formula  space group  functional  remark  calculated energy gap [eV]
Li5V4O8  F-43m  DFT-PBE  not the ground state  0.00